Within rev-vdW-DF2, trigonal CuGe$_{2}$SnO$_{5}$ in P3m1, #156 (+1.5% biaxial strain parallel to (0001), zero out-of-plane strain) is found to have a net magnetic moment μ of 0.03 μB per atom.
Mn in Im-3m was studied in WC (remark: not the ground state), where its net magnetic moment μ equals 0.83 μB per atom.
tetragonal RuCo$_{2}$Pt$_{3}$Ni$_{2}$ in P4mm, #99 was studied in r2SCAN, where its net magnetic moment μ equals 0.64 μB per atom.
Within r2SCAN, orthorhombic ZnMn$_{2}$Ti$_{2}$O$_{8}$ in Cmce, #64 is found to have a net magnetic moment μ of 0.61 μB per atom.
cubic NiCu in Pm$\bar{3}$m, #221 was studied in PBEsol, where its net magnetic moment μ equals 0.10 μB per atom.
Within r2SCAN, orthorhombic SrTi$_{2}$Cr$_{2}$O$_{9}$ in Pmmn, #59 is found to have a net magnetic moment μ of 0.29 μB per atom.
Within HSE06, hexagonal Ni$_{2}$NBr in P$\bar{6}$m2, #187 is found to have a net magnetic moment μ of 1.00 μB per atom.
orthorhombic CdNi$_{2}$S$_{2}$O$_{10}$ in Fddd, #70 was studied in r2SCAN, where its net magnetic moment μ equals 0.00 μB per atom.
orthorhombic KRbFe$_{4}$As$_{4}$ in Cmmm, #65 was studied in PBE, where its net magnetic moment μ equals 0.33 μB per atom.
orthorhombic Fe$_{2}$Al$_{2}$As$_{2}$O$_{9}$ in Pbam, #55 was studied in r2SCAN, where its net magnetic moment μ equals 0.00 μB per atom.
trigonal MnMo$_{2}$CoGe$_{2}$ in P3m1, #156 was studied in PBEsol, where its net magnetic moment μ equals 0.50 μB per atom.
Within LDA, rhombohedral ZrMoMn$_{2}$Ru$_{4}$ in R$\bar{3}$m, #166 (-1.5% equibiaxial strain in (0001)) is found to have a net magnetic moment μ of 0.97 μB per atom.